Computed values

RPBE//r²SCAN+rVV10 predicts that a neutral P atom on N's site in H-covered AlN(000-1) (H on three top atoms in four, 1.00 nm² cell) (remark: r2SCAN+rVV10 missed its lab check; includes a rearrangement of the surface) has a segregation energy from the fifth atomic layer to the top atomic layer (a covered site) (negative if favourable) of -0.89 eV, a segregation energy from the fifth atomic layer to the top atomic layer (a threefold site) (negative if favourable) of -2.23 eV and a segregation energy from the fifth atomic layer to the third atomic layer (negative if favourable) of -0.18 eV.
HSE06-D3(BJ)//r²SCAN+rVV10 predicts that a neutral B atom on Al's site in H-covered AlN(0001) with a 2×2 N-adatom reconstruction (cell cross-section 1.00 nm² parallel to the surface) (remark: r2SCAN+rVV10 missed its lab check) has a segregation energy from the fifth atomic layer to the top atomic layer (a covered site) (negative if favourable) of -1.01 eV.